{"compound": "monoclinic Ga2InAs3", "space_group": "No. 9", "system": "(021)-oriented surface", "method": "r2SCAN+rVV10", "surface energy [J/m²]": 0.9}
{"compound": "triclinic NiGa3N20O56", "space_group": "No. 1", "system": "(111)-oriented surface", "method": "r2SCAN+rVV10", "remark": "may be polar", "surface energy [J/m²]": 0.3}
{"compound": "monoclinic V47PdN24", "space_group": "No. 8", "system": "(010)-oriented surface", "method": "r²SCAN", "surface energy [J/m²]": 2.9}
{"compound": "cubic manganese metal", "space_group": "No. 213", "system": "(111)-oriented surface", "method": "r²SCAN", "surface energy [J/m²]": 1.9}
{"compound": "tetragonal GaAgGeSe4", "space_group": "No. 82", "system": "(101)-oriented surface", "method": "r2SCAN+rVV10", "surface energy [J/m²]": 0.5}
{"compound": "K2CdO2", "space_group": "Pbcn", "system": "(021) surface", "method": "r²SCAN", "surface energy [J/m²]": 0.5}
{"compound": "tetragonal Sc8Te", "space_group": "No. 139", "system": "(110)-oriented surface", "method": "r2SCAN+rVV10", "surface energy [J/m²]": 1.0}
{"compound": "tetragonal ordered Tl3Mg0.125Hg0.875Br5", "space_group": "No. 119", "system": "(110)-oriented surface", "method": "r²SCAN", "surface energy [J/m²]": 0.1}
{"compound": "orthorhombic InZnPd", "space_group": "No. 62", "system": "(210)-oriented surface", "method": "r²SCAN", "surface energy [J/m²]": 1.0}
{"compound": "trigonal Sn2Hf5", "space_group": "No. 164", "system": "(10-17)-oriented surface", "method": "r²SCAN", "surface energy [J/m²]": 1.6}
{"compound": "orthorhombic ordered Ga0.2Al0.8Sb", "space_group": "No. 44", "system": "(110)-oriented surface", "method": "r2SCAN+rVV10", "surface energy [J/m²]": 0.9}
{"compound": "Sc2GeSe", "space_group": "I41/amd", "system": "(001) surface", "method": "r2SCAN+rVV10", "surface energy [J/m²]": 0.9}